Compound, System, Functional, Remark, "E_th (thermochemical, 0 K) [eV]"
PtF(g) + e⁻ → Pt⁻(g) + F(g), -, PBE0-D3(BJ)//ωB97X-D3(BJ), not checked against measurements, 1.53
the gas-phase dissociative ionization e⁻ + Al(MeCp) → Al⁺ + MeCp + 2 e⁻, -, ωB97M-V//ωB97X-D3(BJ), not checked against measurements, 9.66
gas-phase dissociative electron attachment e⁻ + Si(vinyl)F2 → SiF2 + C2H3⁻, -, PBE0-D3(BJ)//ωB97X-D3(BJ), not checked against measurements, 1.70
gas-phase dissociative ionization e⁻ + ZrCl2(OMe) → ZrCl(OMe) + Cl⁺ + 2 e⁻, -, PBE0-D3(BJ)//ωB97X-D3(BJ), not checked against measurements; a ground state's spin is unsure, 18.29
dissociation of an isolated BH2I molecule into BH2 and I⁻ upon capture of a free electron, -, PBE0-D3(BJ)//ωB97X-D3(BJ), not checked against measurements, 0.75
the gas-phase dissociative ionization e⁻ + IrOF2 → IrF2⁺ + O + 2 e⁻, -, PBE0-D3(BJ)//ωB97X-D3(BJ), not checked against measurements, 14.57
formation of the CClI2⁺/Br⁻ ion pair in electron collisions with free CClBrI2 molecules, -, CCSD(T)//ωB97X-D3(BJ), not checked against measurements, 6.54
the gas-phase dissociative ionization e⁻ + BMe2Br → BMe2⁺ + Br + 2 e⁻, -, r2SCAN-D4//ωB97X-D3(BJ), not checked against measurements, 10.57
gas-phase dissociative ionization e⁻ + WO(NMe2) → WO⁺ + NMe2 + 2 e⁻, -, PBE0-D3(BJ)//ωB97X-D3(BJ), not checked against measurements, 11.45
gas-phase dissociative electron attachment e⁻ + SnCl3(NHMe) → SnCl3 + NHMe⁻, -, r2SCAN-D4//ωB97X-D3(BJ), not checked against measurements, 2.19
dissociation of an isolated TiClBr2 molecule into TiClBr and Br⁻ upon capture of a free electron, -, B2GP-PLYP-D3(BJ)//ωB97X-D3(BJ), not checked against measurements, 0.59
gas-phase dissociative electron attachment e⁻ + BHEt2 → BHEt + C2H5⁻, -, r2SCAN-D4//ωB97X-D3(BJ), not checked against measurements, 4.38
gas-phase dissociative electron attachment e⁻ + TMDSO → CH3SiH(O)CH3 + SiHMe2⁻, "parent molecule: 1,1,3,3-tetramethyldisiloxane", CCSD(T)//ωB97X-D3(BJ), not checked against measurements, 4.87
gas-phase DEA channel Ag(N2) + e⁻ → Ag⁻ + N2, -, PBE0-D3(BJ)//ωB97X-D3(BJ), not checked against measurements, -1.10
dissociative electron attachment to gas-phase Sb(OH)2 producing Sb(OH)⁻ and OH, -, r2SCAN-D4//ωB97X-D3(BJ), not checked against measurements, 2.31
gas-phase dissociative ionization e⁻ + SiPh(OMe)2 → SiPh(OMe)⁺ + OCH3 + 2 e⁻, -, ωB97M-V//ωB97X-D3(BJ), not checked against measurements, 10.78
the gas-phase dissociative ionization e⁻ + SiMe2(OtBu) → SiMe2⁺ + OtBu + 2 e⁻, -, B2GP-PLYP-D3(BJ)//ωB97X-D3(BJ), not checked against measurements, 11.55
gas-phase dissociative ionization e⁻ + ZrMeF3 → ZrF3⁺ + CH3 + 2 e⁻, -, PBE0-D3(BJ)//ωB97X-D3(BJ), not checked against measurements, 11.00
formation of the BF(NH3)⁺/F⁻ ion pair in electron collisions with free BF2(NH3) molecules, -, B2GP-PLYP-D3(BJ)//ωB97X-D3(BJ), not checked against measurements, 9.25
the gas-phase dissociative electron attachment e⁻ + Zn(NH2)2 → Zn(NH2)⁻ + NH2, -, ωB97M-V//ωB97X-D3(BJ), not checked against measurements, 2.44
electron-impact cracking of BaCl2 gas to BaCl⁺ + Cl + 2e⁻, -, PBE0-D3(BJ)//ωB97X-D3(BJ), not checked against measurements, 9.90
the gas-phase ion-pair formation e⁻ + Zr(OtBu) → Zr⁺ + OtBu⁻ + e⁻, -, PBE0-D3(BJ)//ωB97X-D3(BJ), not checked against measurements; an atom's spin-orbit lowering may be too small, 9.52
gas-phase ion-pair formation e⁻ + ZrCpH2 → ZrH2⁺ + Cp⁻ + e⁻, -, ωB97M-V//ωB97X-D3(BJ), not checked against measurements, 9.80
gas-phase dissociative ionization e⁻ + Ga(acac) → Ga⁺ + acac + 2 e⁻, acac: acetylacetonato, r2SCAN-D4//ωB97X-D3(BJ), not checked against measurements, 10.49